* rhombohedral yttrium scandium oxide (Y3ScO6) in R-3: OFR2 onset of strong absorption (10 per μm) 5.115 eV, reflectance at 589 nm 12.66 %, refractive index at 589 nm 2.104, extinction coefficient at 589 nm 0.000, refractive index at 193 nm 2.615, extinction coefficient at 193 nm 1.133
* trigonal Al6AsN5 in P31m: r2SCAN onset of strong absorption (10 per μm) 4.505 eV, reflectance at 589 nm 16.98 %, refractive index at 589 nm 2.402, extinction coefficient at 589 nm 0.000, refractive index at 193 nm 2.534, extinction coefficient at 193 nm 1.109
* monoclinic KNaCdSnS4 in C2: r2SCAN onset of strong absorption (10 per μm) 3.397 eV, reflectance at 589 nm 15.81 %, refractive index at 589 nm 2.320, extinction coefficient at 589 nm 0.000, refractive index at 193 nm 2.019, extinction coefficient at 193 nm 1.558
* triclinic Sc2SbAsO8 in P-1: r2SCAN onset of strong absorption (10 per μm) 4.307 eV, reflectance at 589 nm 12.87 %, refractive index at 589 nm 2.119, extinction coefficient at 589 nm 0.000, refractive index at 193 nm 2.227, extinction coefficient at 193 nm 0.996
* Sn2BiSbSe6 in R3: r2SCAN0 onset of strong absorption (10 per μm) 1.972 eV, reflectance at 589 nm 34.54 %, refractive index at 589 nm 3.759, extinction coefficient at 589 nm 0.569, refractive index at 193 nm 1.433, extinction coefficient at 193 nm 2.551
* monoclinic ZnSbI in P2_1/m: HSE06+D3(BJ) onset of strong absorption (10 per μm) 2.468 eV, reflectance at 589 nm 26.97 %, refractive index at 589 nm 3.157, extinction coefficient at 589 nm 0.105, refractive index at 193 nm 1.398, extinction coefficient at 193 nm 2.106
* monoclinic yttrium bismuth molybdenum nitride (YBi3Mo4N12) in C2: DSH onset of strong absorption (10 per μm) 2.474 eV, reflectance at 589 nm 31.42 %, refractive index at 589 nm 3.536, extinction coefficient at 589 nm 0.222, refractive index at 193 nm 2.297, extinction coefficient at 193 nm 2.027
* wurtzite BeO in P63mc: HSE06 onset of strong absorption (10 per μm) 9.719 eV, reflectance at 589 nm 6.020 %, refractive index at 589 nm 1.650, extinction coefficient at 589 nm 0.000, refractive index at 193 nm 1.748, extinction coefficient at 193 nm 0.000; vs experimental value: refractive index 1.719 (hexagonal, 293 K)
* rhombohedral lead niobium vanadium oxide (PbNb2V2O11) in R-3m: PBEsol onset of strong absorption (10 per μm) 2.909 eV, reflectance at 589 nm 21.01 %, refractive index at 589 nm 2.693, extinction coefficient at 589 nm 0.001, refractive index at 193 nm 1.942, extinction coefficient at 193 nm 1.295
* orthorhombic thorium thallium gold selenide (ThTlAuSe3) in Cmcm: r2SCAN onset of strong absorption (10 per μm) 2.433 eV, reflectance at 589 nm 32.93 %, refractive index at 589 nm 3.684, extinction coefficient at 589 nm 0.173, refractive index at 193 nm 1.875, extinction coefficient at 193 nm 1.719
* FeRu3Al12 in Amm2: B1WC onset of strong absorption (10 per μm) 1.626 eV, reflectance at 589 nm 44.37 %, refractive index at 589 nm 4.655, extinction coefficient at 589 nm 1.220, refractive index at 193 nm 1.680, extinction coefficient at 193 nm 2.826
* monoclinic zirconium molybdenum tungsten oxide (ZrMoWO8) in Cc: SCAN onset of strong absorption (10 per μm) 3.787 eV, reflectance at 589 nm 16.63 %, refractive index at 589 nm 2.377, extinction coefficient at 589 nm 0.000, refractive index at 193 nm 2.068, extinction coefficient at 193 nm 1.284
* tetragonal copper cadmium germanium sulfide in I-42m: HSE06 onset of strong absorption (10 per μm) 2.641 eV, reflectance at 589 nm 24.22 %, refractive index at 589 nm 2.915, extinction coefficient at 589 nm 0.242, refractive index at 193 nm 2.726, extinction coefficient at 193 nm 1.386
* Sn2PbGe2STe4 in P1: HSE06 onset of strong absorption (10 per μm) 1.351 eV, reflectance at 589 nm 58.55 %, refractive index at 589 nm 5.198, extinction coefficient at 589 nm 3.428, refractive index at 193 nm 1.169, extinction coefficient at 193 nm 1.784
* rhombohedral Ag3VS3Se in R3m: HSEsol onset of strong absorption (10 per μm) 2.318 eV, reflectance at 589 nm 24.88 %, refractive index at 589 nm 2.985, extinction coefficient at 589 nm 0.118, refractive index at 193 nm 1.800, extinction coefficient at 193 nm 0.811
* tetragonal cesium copper gold chloride (Cs2CuAuCl6) in I4/mmm: PBEsol onset of strong absorption (10 per μm) 0.466 eV, refractive index at 589 nm 1.243, refractive index at 193 nm 2.173, extinction coefficient at 193 nm 0.381
* Cs3RbRhO4 in Cm: HSE06 onset of strong absorption (10 per μm) 2.721 eV, reflectance at 589 nm 12.85 %, refractive index at 589 nm 2.117, extinction coefficient at 589 nm 0.000, refractive index at 193 nm 2.031, extinction coefficient at 193 nm 0.476
* tetragonal InSb2O4Cl in P4/mmm: PBEsol onset of strong absorption (10 per μm) 3.158 eV, reflectance at 589 nm 21.78 %, refractive index at 589 nm 2.747, extinction coefficient at 589 nm 0.087, refractive index at 193 nm 1.831, extinction coefficient at 193 nm 1.871
* monoclinic Zn2AlInN2O2 in Pc: PBEsol onset of strong absorption (10 per μm) 2.738 eV, reflectance at 589 nm 17.80 %, refractive index at 589 nm 2.405, extinction coefficient at 589 nm 0.330, refractive index at 193 nm 2.180, extinction coefficient at 193 nm 1.008
* tetragonal zinc tin selenide (Zn2SnSe4) in P-42m: revTPSS onset of strong absorption (10 per μm) 1.995 eV, reflectance at 589 nm 29.20 %, refractive index at 589 nm 3.242, extinction coefficient at 589 nm 0.569, refractive index at 193 nm 2.120, extinction coefficient at 193 nm 2.206
* Cd8SeTe7 in Pmm2: TASK onset of strong absorption (10 per μm) 3.131 eV, reflectance at 589 nm 21.63 %, extinction coefficient at 589 nm 0.120
* tetragonal ordered Si0.25Ge0.75O2 in P-4: RS-DDH onset of strong absorption (10 per μm) 9.033 eV, reflectance at 589 nm 3.753 %, refractive index at 589 nm 1.481, extinction coefficient at 589 nm 0.000, refractive index at 193 nm 1.575, extinction coefficient at 193 nm 0.000
* InGaS3 in Cc: TPSS onset of strong absorption (10 per μm) 3.032 eV, reflectance at 589 nm 21.62 %, refractive index at 589 nm 2.735, extinction coefficient at 589 nm 0.083, refractive index at 193 nm 2.183, extinction coefficient at 193 nm 1.758
* monoclinic Zn2Y3InGe2N8 in C2: r2SCAN onset of strong absorption (10 per μm) 3.144 eV, reflectance at 589 nm 22.50 %, refractive index at 589 nm 2.799, extinction coefficient at 589 nm 0.116, refractive index at 193 nm 2.155, extinction coefficient at 193 nm 1.475